When Ba₄Si₃GeO₁₂ in P1 is calculated with DFT-r2SCAN, the static dielectric constant ε_0 is 13.8. When gamma-TaNO (-1.6% isotropic strain within the (001) plane) is calculated with DFT-PBEsol, the static dielectric constant ε_0 is 32.1.